DFT results

Formula	Theory	Remark	Perpendicular interlayer spring constant per unit area (k⊥) [GPa/nm]
bilayer (IO)2SO4	r2SCAN+rVV10	this method failed a lab check: normal stiffness	86.4